rhombohedral TaNbC2 (R-3m, no. 166) (+3.6% biaxial strain in the (0001) plane, other dimensions held) was studied in DFT-PBEsol, where its mean distance to the nearest neighbour equals 2.271 Å, its shortest distance from Nb to its first shell of neighbours equals 2.288 Å and its longest distance from Nb to its first shell of neighbours equals 2.288 Å.

Ca2SeSO6 (Pmn21) (+3.6% biaxial strain in the (001) plane, other dimensions held) was studied in DFT-PBE, where its mean distance to the nearest neighbour equals 1.795 Å, its shortest distance from Se to its first shell of neighbours equals 1.723 Å and its longest distance from Se to its first shell of neighbours equals 1.734 Å.

A sheet of indium(III) telluride was studied in DFT-PBE, where its mean distance to the nearest neighbour equals 2.819 Å, its height between the outermost atoms equals 5.247 Å, its lattice constant a equals 4.274 Å and its mean distance from the In site to its first shell of neighbours equals 3.075 Å.

orthorhombic CsCu2Cl3 (Cmcm, no. 63) (on the lattice of CsCu2Br3) was studied in DFT-PBEsol, where its mean distance to the nearest neighbour equals 2.505 Å and its mean distance from the Cl site to its first shell of neighbours equals 2.367 Å.

Within DFT-PBE, rhombohedral LiSbTe2 (R-3m, no. 166) (-3% biaxial strain in the (0001) plane, other dimensions held) is found to have a mean distance to the nearest neighbour of 2.976 Å, a shortest distance from Sb to its first shell of neighbours of 3.060 Å and a longest distance from Sb to its first shell of neighbours of 3.060 Å.

A sheet of TiSnTeSSe2 (+2% biaxial strain in its plane) was studied in DFT-PBE, where its mean distance to the nearest neighbour equals 2.571 Å, its height between the outermost atoms equals 3.570 Å, its shortest distance from Ti to its first shell of neighbours equals 2.302 Å and its longest distance from Ti to its first shell of neighbours equals 2.998 Å.

Within DFT-PBE, BiRuO3 (R3c) (+1.5% uniaxial strain along [0001], other dimensions held) is found to have a mean distance to the nearest neighbour of 2.137 Å, a shortest distance from O to its first shell of neighbours of 2.073 Å and a longest distance from O to its first shell of neighbours of 2.083 Å.

Within DFT-PBE, orthorhombic TiSi2O6 (C222, no. 21) (+4.5% shear strain between [001] and [100]) is found to have a mean distance to the nearest neighbour of 1.659 Å, a shortest distance from Ti to its first shell of neighbours of 1.813 Å and a longest distance from Ti to its first shell of neighbours of 1.825 Å.

orthorhombic MnFeNi2 (Imm2, no. 44) (+1.5% biaxial strain in the (001) plane, other dimensions held) was studied in DFT-PBEsol, where its mean distance to the nearest neighbour equals 2.467 Å, its shortest distance from Mn to its first shell of neighbours equals 2.461 Å and its longest distance from Mn to its first shell of neighbours equals 2.515 Å.

Within DFT-PBEsol, tetragonal YAg2GaH8 (I-4, no. 82) (remark: doubtful) is found to have a mean distance to the nearest neighbour of 1.809 Å, a lattice constant a of 4.817 Å, a lattice constant c of 10.34 Å and a mean distance from the Ga site to its 4 nearest neighbours of 1.668 Å.

Within DFT (r2SCAN), cubic BaTiO3 (Pm-3m) (-3.6% uniaxial strain along [110], other dimensions held) is found to have a mean distance to the nearest neighbour of 2.121 Å, a shortest distance from Ba to its first shell of neighbours of 2.723 Å and a longest distance from Ba to its first shell of neighbours of 2.824 Å.

MgZnO2 (R-3m) (+3.6% shear strain between [11-20] and [1-100]) was studied in DFT-PBE, where its mean distance to the nearest neighbour equals 2.119 Å, its shortest distance from Mg to its first shell of neighbours equals 2.102 Å and its longest distance from Mg to its first shell of neighbours equals 2.164 Å.

A sheet of cobalt chloride (+4% uniaxial strain along a shortest lattice vector, other dimensions held) was studied in DFT-PBE, where its mean distance to the nearest neighbour equals 2.428 Å, its height between the outermost atoms equals 2.592 Å, its shortest distance from Cl to its first shell of neighbours equals 2.428 Å and its longest distance from Cl to its first shell of neighbours equals 2.476 Å.

Within DFT-PBEsol, SbVO4 (Cmmm) (on the lattice of SbNbO4) is found to have a mean distance to the nearest neighbour of 2.060 Å and a mean distance from the V site to its 6 nearest neighbours of 2.046 Å.

Within DFT-PBEsol, NbMoPt4Si6 (Pm) (-1.5% uniaxial strain along [010], other dimensions held) is found to have a mean distance to the nearest neighbour of 2.435 Å, a shortest distance from Si to its first shell of neighbours of 2.389 Å and a longest distance from Si to its first shell of neighbours of 2.701 Å.

Within PBE+D3(BJ), WVS2Se2 (P-6m2) (+2% uniaxial strain along [1-100], other dimensions held) is found to have a mean distance to the nearest neighbour of 2.446 Å, a shortest distance from S to its first shell of neighbours of 2.366 Å and a longest distance from S to its first shell of neighbours of 2.381 Å.

A sheet of VMoS4 (on the lattice of WMoS4) was studied in DFT-PBE, where its mean distance to the nearest neighbour equals 2.377 Å, its height between the outermost atoms equals 3.126 Å and its mean distance from the V site to its 6 nearest neighbours equals 2.363 Å.

Within r2SCAN+D3(BJ), orthorhombic NbMo3S8 (Pmm2, no. 25) (+1.5% shear strain between [100] and [001]) is found to have a mean distance to the nearest neighbour of 2.405 Å, a shortest distance from Mo to its first shell of neighbours of 2.403 Å and a longest distance from Mo to its first shell of neighbours of 2.416 Å.

Within DFT-PBE, cubic Fe5W3 (Im-3m, no. 229) is found to have a mean distance to the nearest neighbour of 2.574 Å, a lattice constant a of 5.944 Å and a mean distance from the Fe site to its 8 nearest neighbours of 2.574 Å.

Within DFT-PBEsol, monoclinic CoAl2 (C2/c, no. 15) (on the lattice of CoIn2) is found to have a mean distance to the nearest neighbour of 2.606 Å and a mean distance from the Al site to its 4 nearest neighbours of 2.647 Å.

Within rev-vdW-DF2, SnCdO2 (Cm) (-1.5% biaxial strain in the (010) plane, other dimensions held) is found to have a mean distance to the nearest neighbour of 2.243 Å, a shortest distance from Sn to its first shell of neighbours of 2.166 Å and a longest distance from Sn to its first shell of neighbours of 2.622 Å.

Within DFT-PBEsol, a sheet of Mg2GeBr6 (on the lattice of Mg2SnBr6) is found to have a mean distance to the nearest neighbour of 2.708 Å, a height between the outermost atoms of 3.038 Å and a mean distance from the Ge site to its 6 nearest neighbours of 2.814 Å.

trigonal ScGe2BiSe5 (P3m1, no. 156) (+2% biaxial strain in the (0001) plane, other dimensions held) was studied in rev-vdW-DF2, where its mean distance to the nearest neighbour equals 2.714 Å, its shortest distance from Bi to its first shell of neighbours equals 2.840 Å and its longest distance from Bi to its first shell of neighbours equals 3.154 Å.

Within DFT-PBEsol, hexagonal Hf2P (P-62m, no. 189) (on the lattice of Ti2P) is found to have a mean distance to the nearest neighbour of 2.501 Å and a mean distance from the Hf site to its first shell of neighbours of 2.684 Å.